Simulation summary

Q: What does PBEsol give for Hg5S3Se2 (space group I-4m2)?
A: The incompressibility is 57 GPa.

Q: What does rigid-ion Morse (force field) give for ordered Ge0.5Si0.5O2 (space group Cmmm, No. 65) (+2% isotropic strain within the (001) plane)?
A: The elastic strain energy is 9.584 meV per atom and the avg. in-plane stress (+ = tension) is 8.120 GPa.

Q: What does PBE+U give for Mg2NiAs2O8 (space group P2_1/c, No. 14)?
A: The maximum spin magnetic moment on a single atom is 1.820 μ_B.

Q: What does HSE06@PBE give for ordered Hg0.25Zn0.75S (space group P-4m2, No. 115) (-1.2% isotropic strain within the (001) plane)?
A: The calculated lowest direct bandgap is 2.257 eV.